DFT results

At the DFT (r2SCAN) level, YHg (Pm-3m, No. 221) shows a c44 of 39.95 GPa, a ν_VRH of 0.316, a polycrystalline longitudinal elastic wave velocity v_l of 3.474 km s⁻¹, a polycrystalline transverse sound velocity of 1.801 km s⁻¹ and a Debye temperature Θ_D from the average sound velocity of 204.0 K.

At the vdW-DF-cx level, AuLiZn2 (Fm-3m, No. 225) (lattice fixed to that of AuScZn2) shows a c44 of 51.63 GPa and a ν_VRH of 0.336.

According to PET-OMat-S (machine-learned potential), SnSi2Ge3 (P3m1, No. 156) has a c44 of 33.33 GPa.

At the PET-OMAD-S (machine-learned potential) level, Cu2CdSiSe4 (I-4, No. 82) shows a c44 of 33.52 GPa.

According to MACE-MPA-0 (machine-learned potential), Ba2RuSnO6 (P4/mmm, No. 123) has a c44 of 78.02 GPa.

At the PET-OMat-S (machine-learned potential) level, MnCdC2O6 (R-3, No. 148) (lattice fixed to that of MnFeC2O6) shows a c44 of 48.51 GPa, a ν_VRH of 0.355, a polycrystalline longitudinal elastic wave velocity v_l of 6.613 km s⁻¹, a polycrystalline transverse sound velocity of 3.132 km s⁻¹ and a Debye temperature Θ_D from the average sound velocity of 479.4 K.

According to SevenNet-0 (machine-learned potential), Ag2TaNbO6 (R-3) has a c44 of 49.24 GPa, a ν_VRH of 0.354, a polycrystalline longitudinal elastic wave velocity v_l of 5.529 km s⁻¹, a polycrystalline transverse sound velocity of 2.629 km s⁻¹ and a Debye temperature Θ_D from the average sound velocity of 378.7 K.

According to MACE-MPA-0+D3(BJ) (machine-learned potential), ScYAlN3 (P3m1) has a c44 of 126.9 GPa, a ν_VRH of 0.240, a polycrystalline longitudinal elastic wave velocity v_l of 8.440 km s⁻¹, a polycrystalline transverse sound velocity of 4.937 km s⁻¹ and a Debye temperature Θ_D from the average sound velocity of 727.5 K.